Formula	Symmetry	Functional	Isochoric specific heat at 298 K [J/(g K)]
trigonal Y2O2S	-	r2SCAN meta-GGA	0.432
CrPSeS3	C2/m, monoclinic	r²SCAN+rVV10	0.497
BaCa2P2	P-3m1	r²SCAN+rVV10	0.418
Mg2CdSe3	Cc, monoclinic	r²SCAN+rVV10	0.351